DFT results

Calculations on AlAs(001) with a V3Si overlayer with r²SCAN with HSE06 band edges (remark: this method failed a lab check: a barrier's change between two contacts on one III–V crystal; this method failed a lab check: a barrier's change between two nitrides or other such compounds on Si or Ge) yield an n-type barrier height of 0.86 eV and a p-type barrier height of 1.14 eV.
With r²SCAN with HSE06 band edges, we obtain for diamond(100) with a Mo2B overlayer (remark: this method failed its lab check) an n-type barrier height of 4.18 eV and a p-type barrier height of 1.12 eV.
With r²SCAN with HSE06 band edges, we obtain for Si(111) with a Zr3Si2 overlayer, with interfacial Ga (remark: this method failed its lab check) an n-type barrier height of 0.78 eV and a p-type barrier height of 0.34 eV.
With r²SCAN with HSE06 band edges, we obtain for AlGaN2(10-10) with a CuAl2 overlayer (remark: this method failed its lab check) an n-type barrier height of 1.95 eV and a p-type barrier height of 2.23 eV.
With r²SCAN+rVV10 with HSE06 band edges, we obtain for 1L GaSe/Ta(110) (remark: the sheet didn't stay whole; this method failed a lab check: a barrier's change between two contacts, against spectra) an n-type barrier height of 1.741 eV and a p-type barrier height of 1.247 eV.
Calculations on Fm-3m ScAs(100) on R-3m CsICl2(11-20) with r²SCAN+rVV10 with HSE06 band edges (remark: this method failed a lab check: a barrier's change between two metals on one substrate) yield an n-type barrier height of 1.00 eV and a p-type barrier height of 2.21 eV.
With r²SCAN with HSE06 band edges, we obtain for Mo3Si on Si(110), with segregated Li (remark: this method failed its lab check) an n-type barrier height of 0.38 eV and a p-type barrier height of 0.73 eV.
With r²SCAN+rVV10 with HSE06 band edges, we obtain for 1L PtS2/RhTe2 (remark: this method failed a lab check: a barrier's change between two contacts, against spectra) an n-type barrier height of 0.876 eV and a p-type barrier height of 1.775 eV.
With r²SCAN with hybrid band edges, we obtain for Be0.8Ti0.2O1.2 on top of InGaAs2 (remark: a learned potential made the glass; this method failed its lab check) a conduction band discontinuity (Be0.8Ti0.2O1.2 relative to InGaAs2) of 2.353 eV and a valence band discontinuity (hole barrier) of 3.252 eV.
Calculations on AlGaAs2(110) with a Lu overlayer with r²SCAN with HSE06 band edges (remark: this method failed a lab check: a barrier's change between two contacts on one III–V crystal; this method failed a lab check: a barrier's change between two nitrides or other such compounds on Si or Ge) yield an n-type barrier height of 0.64 eV and a p-type barrier height of 1.09 eV.
Calculations on a hexagonal V2AlC(0001)/tetragonal SrAu2O4(110) Schottky contact with r²SCAN+rVV10 with HSE06 band edges (remark: this method failed a lab check: a barrier's change between two metals on one substrate) yield an n-type barrier height of 1.60 eV and a p-type barrier height of 1.53 eV.
With r²SCAN with HSE06 band edges, we obtain for InAlAs2(001) with a Ti2Ga overlayer (remark: this method failed its lab check) an n-type barrier height of 0.45 eV and a p-type barrier height of 0.91 eV.